Computed values

Formula  Symmetry  Method  Remark  Cd₃ZnTe₄–Cd₃ZnSe₄ mixing energy (P4̄3m endmembers as reference) [meV atom⁻¹]
Cd₃ZnTe₃Se  R3m  PBE+D3(BJ)  doubtful: it includes the strain energy of another functional's geometry  10.50